Simulation summary

1. Cu2CoSiO5 in C2/c, temperature: 300, grain: 50: Boltzmann equation in the hybrid HSE06 (remark: without scattering by spins) orientationally averaged κ_ph at T = 300 K from the BTE with HSE06 force constants 1.62 W/mK, κ_L along the lowest-κ direction at 300 K (HSE06, BTE) 1.06 W/mK, HSE06 Boltzmann-transport lattice thermal conductivity anisotropy (highest/lowest direction) at 300 K 2.27, directionally averaged HSE06 κ_L at 300 K with 50 nm grains 1.4 W/mK
2. Hf2ZrN4 in Pnma, (100) surface: r2SCAN+rVV10 surface formation energy 2.00 J/m^2
3. half-Heusler LiAlSi: DFT (r2SCAN) calculated density 1.98 g cm⁻³, decomposition energy (negative if stable) 152 meV per atom, cohesive energy of the solid 3.38 eV per atom
4. monoclinic Cu2ZnIn2Se5 in Cm, No. 8: hybrid DFT (HSE06) total magnetic moment per atom 0.00 μ_B/atom